Crystal & Space group & Method & Result & observed \\
\hline
K$_2$BaHfW$_2$O$_9$ & P3m1 & r2SCAN & density 7.74 g/cm³; energy above competing phases 39 meV/atom; cohesive energy 6.19 eV/atom; states at Fermi level 0.27 per eV per atom & - \\
Al$_{12}$Hf$_{35}$N$_{25}$ (aluminum hafnium nitride) & Amm2 & r2SCAN & density 11.62 g/cm³; energy above competing phases 91 meV/atom; cohesive energy 6.75 eV/atom; states at Fermi level 0.24 per eV per atom & - \\
Fe2Ag3B & P21/m & r2SCAN & density 9.19 g/cm³; energy above competing phases 174 meV/atom; cohesive energy 3.97 eV/atom; states at Fermi level 0.43 per eV per atom & - \\
CsCl-type CoGa & - & r2SCAN & density 9.17 g/cm³; energy above competing phases -10 meV/atom; cohesive energy 3.97 eV/atom; states at Fermi level 0.31 per eV per atom & - \\
Cs$_5$TlTa$_5$VF$_{36}$ & P$\bar{1}$ & r2SCAN & density 4.91 g/cm³; energy above competing phases 2 meV/atom; cohesive energy 5.11 eV/atom & - \\
Sm$_2$Pt$_3$Ge$_5$ (samarium platinum germanide) & Ibam & r2SCAN & density 10.98 g/cm³; energy above competing phases 20 meV/atom; states at Fermi level 0.25 per eV per atom & - \\
Hf3InN & Pm-3m & r2SCAN & density 12.50 g/cm³; energy above competing phases 165 meV/atom; cohesive energy 6.05 eV/atom; states at Fermi level 0.57 per eV per atom & - \\
FeTi$_{16}$V$_7$O$_{40}$ (iron titanium vanadium oxide) & P$\bar{1}$ & r2SCAN+U & density 4.40 g/cm³; energy above competing phases 17 meV/atom & - \\
ordered In$_{0.5}$Ga$_{0.5}$As & Pmc2$_1$ & r2SCAN+rVV10 & density 5.51 g/cm³; energy above competing phases 25 meV/atom; cohesive energy 3.33 eV/atom & - \\
intermetallic Mn$_4$CoPb$_2$ & I4/mcm & r2SCAN & density 8.71 g/cm³; energy above competing phases 151 meV/atom; cohesive energy 3.27 eV/atom; states at Fermi level 0.57 per eV per atom & - \\
Rb$_8$CrMo$_7$Sb$_8$O$_{48}$ & Cm & r2SCAN & density 4.77 g/cm³; energy above competing phases 15 meV/atom; cohesive energy 4.76 eV/atom & - \\
CdSnAs$_2$ (cadmium tin arsenide) & Pbam & r2SCAN+rVV10 & density 5.59 g/cm³; energy above competing phases 46 meV/atom; cohesive energy 2.86 eV/atom; states at Fermi level 0.00 per eV per atom & CdSnAs2 (chalcopyrite, I-42d): density = 5.72 g/cm³ \\
ScSb$_3$O$_6$(PO$_4$)$_2$ & R$\bar{3}$m & r2SCAN+rVV10 & density 4.46 g/cm³; energy above competing phases 12 meV/atom; cohesive energy 5.15 eV/atom & - \\
MgHg2CdSe4 & I-42m & r2SCAN+rVV10 & density 6.32 g/cm³; energy above competing phases 28 meV/atom; cohesive energy 2.58 eV/atom & - \\
Ta$_2$S (tantalum sulfide) & P4/nmm & r2SCAN & density 12.54 g/cm³; cohesive energy 6.96 eV/atom; states at Fermi level 0.645 per eV per atom & - \\
CaSi$_4$O$_9$ & C2/m & r2SCAN & density 2.70 g/cm³; energy above competing phases 66 meV/atom; cohesive energy 6.36 eV/atom & - \\